carbon migration along a Σ5 [001](310) symmetric tilt grain boundary of bcc-Nb | DFT-PBEsol (remark: the same calculation in r2SCAN missed its lab check) | segregation energy referenced to the solute's lowest-energy site in bulk Nb (negative values favor segregation) -1.32 eV